Computed values

When water attack facilitated by H3PO4(aq) on the SiN_x model cluster Si(NHSiH3)F2-NHSiH3 with rupture of the Si–N bond (3 further explicit waters, etchant at 1 mol/L, associative path) is calculated with ωB97M-V/C-PCM//B3LYP-D4 (remark: this method missed its lab check; the change with temperature is unreliable; ωB97M-V's Si-N barriers are far below those from measured etch rates), the log10 of the per-bond transition state theory rate in s⁻¹ at 80 °C in 1 M etchant is 1.9 and the log10 of the per-bond transition state theory rate in s⁻¹ at 160 °C in 1 M etchant is 3.0.

We ran ωB97M-V/C-PCM//B3LYP-D4 on aqueous Si–Cl bond breaking by H2O with HF as promoter in SiH(SiH3)2–Cl (cluster model for Si following halogen-based etching) (3 further explicit waters, etchant at 1 mol/L, associative path) (remark: this method missed its lab check; the change with temperature is unreliable; rough, as its top isn't a saddle) and found that its log10 of the per-bond transition state theory rate in s⁻¹ at 80 °C in 1 M etchant is 5.3.

When the aqueous cleavage of the Si-N bond of Si(NHSiH3)2F-NHSiH3 (a cluster model of silicon nitride) by H2F3⁻ (3 further explicit waters, etchant at 1 mol/L, associative path) is calculated with LC-ωPBE-D3(BJ)/SMD//B3LYP-D4 (remark: this method missed its lab check; the change with temperature is unreliable; ωB97M-V's Si-N barriers are far below those from measured etch rates), the log10 of the per-bond transition state theory rate in s⁻¹ at 80 °C in 1 M etchant is 3.6.

When Si–H bond breaking by F⁻ attack on Si(GeH3)3-H in water (cluster model for SiGe) (3 further explicit waters, etchant at 1 mol/L, associative path) is calculated with ωB97M-V/C-PCM//B3LYP-D4 (remark: this method missed its lab check; the change with temperature is unreliable), the log10 of the per-bond transition state theory rate in s⁻¹ at 80 °C in 1 M etchant is -7.1.

When Si nitride Si-N bond cleavage by NH2O⁻ (Si(NHSiH3)2(OH)-NHSiH3 cluster, aqueous phase) (3 further explicit waters, etchant at 1 mol/L, associative path) is calculated with LC-ωPBE-D3(BJ)/SMD//B3LYP-D4 (remark: this method missed its lab check; the change with temperature is unreliable; ωB97M-V's Si-N barriers are far below those from measured etch rates), the log10 of the per-bond transition state theory rate in s⁻¹ at 80 °C in 1 M etchant is 4.1.

When the Si–H bond-breaking reaction of SiH(GeH3)2–H, a cluster model for SiGe, with OH⁻(aq) (3 further explicit waters, etchant at 1 mol/L, associative path) is calculated with ωB97M-V/C-PCM//B3LYP-D4 (remark: this method missed its lab check; the change with temperature is unreliable), the log10 of the per-bond transition state theory rate in s⁻¹ at 80 °C in 1 M etchant is 1.0.

When the aqueous cleavage of the Si-N bond of Si(NH2)(OH)2-N(SiH3)2 (a cluster model of silicon nitride) by F⁻ (3 further explicit waters, etchant at 1 mol/L, associative path) is calculated with PBE0-D3(BJ)/SMD//B3LYP-D4 (remark: this method missed its lab check; the change with temperature is unreliable; ωB97M-V's Si-N barriers are far below those from measured etch rates), the log10 of the per-bond transition state theory rate in s⁻¹ at 80 °C in 1 M etchant is -0.7.

We ran ωB97M-V/C-PCM//B3LYP-D4 on the aqueous cleavage of the Si-Si bond of SiH2(SiH3)-SiH3 (a cluster model of silicon) by HF with H3O⁺ (3 further explicit waters, etchant at 1 mol/L, its parts already together, direct path with no adduct) (remark: this method missed its lab check; the change with temperature is unreliable) and found that its log10 of the pseudo-first-order Eyring rate constant per bond in s⁻¹ at 80 °C and 1 mol/L preassociated etchant is -12.1.

We ran PBE0-D3(BJ)/SMD//B3LYP-D4 on the aqueous oxidation of the Si-Si bond of Si(OSiH3)3-SiH3 (a cluster model of silicon under its native oxide) by peracetic acid (3 further explicit waters, etchant at 1 mol/L, multistep oxidation) (remark: this method missed its lab check; the change with temperature is unreliable) and found that its log10 of the per-bond transition state theory rate in s⁻¹ at 80 °C in 1 M etchant is -0.5.

When the acid hydrolysis of the Si–C bond in Si(CH2SiH3)F2-CH2SiH3 (a cluster model of SiC or SiCO) by H3O⁺ in aqueous solution (3 further explicit waters, etchant at 1 mol/L, direct path with no adduct) is calculated with PBE0-D3(BJ)/SMD//B3LYP-D4 (remark: this method missed its lab check; the change with temperature is unreliable; probably too high, as the hydronium must stay beside the bond), the log10 of the per-bond transition state theory rate in s⁻¹ at 80 °C in 1 M etchant is -17.9 and the log10 of the per-bond transition state theory rate in s⁻¹ at 160 °C in 1 M etchant is -13.7.

When the aqueous cleavage of the Si-H bond of Si(GeH3)2F-H (a cluster model of SiGe) by HF (3 further explicit waters, etchant at 1 mol/L, associative path) is calculated with ωB97M-V/C-PCM//B3LYP-D4 (remark: this method missed its lab check; the change with temperature is unreliable), the log10 of the per-bond transition state theory rate in s⁻¹ at 80 °C in 1 M etchant is 0.9.

We ran r²SCAN-D4/SMD//B3LYP-D4 on the aqueous oxidation of the Si-H bond of SiH2(SiH3)-H (a cluster model of silicon) by HO2⁻ (3 further explicit waters, etchant at 1 mol/L, multistep oxidation) (remark: this method missed its lab check; the change with temperature is unreliable) and found that its log10 of the per-bond transition state theory rate in s⁻¹ at 80 °C in 1 M etchant is 5.9.

When SiH2(GeH3)-H + H2O (aqueous Si-H cleavage, SiGe cluster model) (3 further explicit waters, in pure water, direct path with no adduct) is calculated with LC-ωPBE-D3(BJ)/SMD//B3LYP-D4 (remark: this method missed its lab check; the change with temperature is unreliable), the log10 k (Eyring, per bond, k in s⁻¹, 80 °C, pure water) is -7.4 and the log10 k (Eyring, per bond, k in s⁻¹, 160 °C, pure water) is -5.2.

We ran r²SCAN-D4/SMD//B3LYP-D4 on F⁻-mediated Si–Si scission of SiH(GeH3)2-SiH3 (a cluster representing SiGe) in aqueous medium (3 further explicit waters, etchant at 1 mol/L, associative path) (remark: this method missed its lab check; the change with temperature is unreliable) and found that its log10 of the per-bond transition state theory rate in s⁻¹ at 80 °C in 1 M etchant is -5.4.

We ran r²SCAN-D4/SMD//B3LYP-D4 on HF2⁻ attack on a SiH2(OH)-SnH3 cluster representing SiGeSn with Si–Sn bond rupture in aqueous medium (3 further explicit waters, etchant at 1 mol/L, direct path with no adduct) (remark: this method missed its lab check; the change with temperature is unreliable) and found that its log10 of the per-bond transition state theory rate in s⁻¹ at 80 °C in 1 M etchant is 4.5.

When Si–O bond cleavage in Si(OH)3-OSiH3 (a cluster model of SiO2) by H2O2 in aqueous solution with the reagent's O–O bond left intact (3 further explicit waters, etchant at 1 mol/L, associative path) is calculated with DLPNO-CCSD(T)/CBS//B3LYP-D4 plus ωB97M-V/SMD solvation (remark: this method missed its lab check; the change with temperature is unreliable), the log10 of the per-bond transition state theory rate in s⁻¹ at 80 °C in 1 M etchant is -3.2.

We ran r²SCAN-D4/SMD//B3LYP-D4 on the reaction in water in which HO2⁻ oxidizes the Ge-H bond of GeH(SiH3)F-H (a molecular model of SiGe) (3 further explicit waters, etchant at 1 mol/L, multistep oxidation) (remark: this method missed its lab check; the change with temperature is unreliable; ωB97M-V's barriers for Ge and SiGe are far above those from measured etch rates) and found that its log10 of the per-bond transition state theory rate in s⁻¹ at 80 °C in 1 M etchant is 2.4.

We ran ωB97M-V/C-PCM//B3LYP-D4 on aqueous H2O2 oxidation, with HCl participating, of the Si–Ge bond in a cluster mimicking SiGe (SiH2(GeH3)-GeH3) (3 further explicit waters, etchant at 1 mol/L, its parts already together, one-step oxidation) (remark: this method missed its lab check; the change with temperature is unreliable; ωB97M-V's barriers for Ge and SiGe are far above those from measured etch rates) and found that its log10 of the pseudo-first-order Eyring rate constant per bond in s⁻¹ at 80 °C and 1 mol/L preassociated etchant is -9.2.

We ran LC-ωPBE-D3(BJ)/SMD//B3LYP-D4 on Si nitride Si-N bond cleavage by H2PO4⁻ (Si(NHSiH3)3-NH2 cluster, aqueous phase) (3 further explicit waters, etchant at 1 mol/L, associative path) (remark: this method missed its lab check; the change with temperature is unreliable; ωB97M-V's Si-N barriers are far below those from measured etch rates) and found that its log10 of the per-bond transition state theory rate in s⁻¹ at 80 °C in 1 M etchant is 6.0 and its log10 of the per-bond transition state theory rate in s⁻¹ at 160 °C in 1 M etchant is 5.3.

When the aqueous cleavage of the Si-C bond of SiF-CH2 at a corner of the cage Si4(CH2)6, whose other corners bear H (a cluster model of SiC) by HF (3 further explicit waters, etchant at 1 mol/L, associative path) is calculated with r²SCAN-D4/SMD//B3LYP-D4 (remark: this method missed its lab check; the change with temperature is unreliable), the log10 of the per-bond transition state theory rate in s⁻¹ at 80 °C in 1 M etchant is -12.4.

We ran PBE0-D3(BJ)/SMD//B3LYP-D4 on the oxidation of the Ge–Si bond in the SiGe cluster model GeH3-SiH3 by HO2⁻ in water (3 further explicit waters, etchant at 1 mol/L, multistep oxidation) (remark: this method missed its lab check; the change with temperature is unreliable; ωB97M-V's barriers for Ge and SiGe are far above those from measured etch rates) and found that its log10 of the per-bond transition state theory rate in s⁻¹ at 80 °C in 1 M etchant is 5.6.

We ran LC-ωPBE-D3(BJ)/SMD//B3LYP-D4 on Si nitride Si-N bond cleavage by H2PO4⁻ (SiF3-N(SiH3)2 cluster, aqueous phase) (3 further explicit waters, etchant at 1 mol/L, associative path) (remark: this method missed its lab check; the change with temperature is unreliable; another path, with a much lower barrier, may be taken instead; ωB97M-V's Si-N barriers are far below those from measured etch rates) and found that its log10 of the per-bond transition state theory rate in s⁻¹ at 80 °C in 1 M etchant is 6.0 and its log10 of the per-bond transition state theory rate in s⁻¹ at 160 °C in 1 M etchant is 5.4.

When the aqueous cleavage of the Si-O bond of Si(CH3)3-OSi(OH)3 (a cluster model of a silylated oxide or low-k film) by HO2⁻ (keeping its O-O bond) (3 further explicit waters, etchant at 1 mol/L, associative path) is calculated with LC-ωPBE-D3(BJ)/SMD//B3LYP-D4 (remark: this method missed its lab check; the change with temperature is unreliable), the log10 of the per-bond transition state theory rate in s⁻¹ at 80 °C in 1 M etchant is 0.5.

When the attack of HF2⁻ on Si(OH)3-OSn(OH)3 (a cluster representing tin silicate) that breaks the Si–O bond in water (3 further explicit waters, etchant at 1 mol/L, associative path) is calculated with ωB97M-V/C-PCM//B3LYP-D4 (remark: this method missed its lab check; the change with temperature is unreliable; the metal has fewer neighbors than in many solids, so may react far more easily than its film; the metal may hold too few waters; forms with a further bridge, which can be much lower, were left out), the log10 of the per-bond transition state theory rate in s⁻¹ at 80 °C in 1 M etchant is 5.8.